Simulation summary

Zr2VGe6 (#21)
functional: HSE06
calculated E_gap: 0.0 eV

Fe2Co5Ni (I4/mmm), -3% uniaxial strain along [001]
functional: PBEsol+SOC
calculated E_gap: 0.0 eV

TiSn2VSe3S5 (#6)
functional: rev-vdW-DF2
calculated E_gap: 0.0 eV

Ag3TeS3F (#160)
functional: HSE06
calculated E_gap: 2.4 eV

AgF, sheet, -2% biaxial strain in its plane
functional: GGA-PBEsol
calculated E_gap: 0.0 eV

Sr2BiSbO2S3 (P-1), P-1 order with 60% unlike pairs
functional: HSE06
calculated E_gap: 2.1 eV

Sn4AtI7 (#8), with the lattice vectors of Pb4AtI7
functional: r²SCAN
calculated E_gap: 2.0 eV

Ga2NSb (P3m1), +4.5% shear strain between [1-100] and [0001]
functional: HSEsol
calculated E_gap: 0.0 eV

beta-NaC2N3
functional: LC-ωPBE
calculated E_gap: 11.7 eV

Ca2Ni4AgSb3 (#115)
functional: HSE06
calculated E_gap: 0.0 eV

LuZrNO2 (#74)
functional: WC
calculated E_gap: 0.5 eV

Ni2AuZn (#139), (001)-plane biaxial strain: -2.25%
functional: TPSS
calculated E_gap: 0.0 eV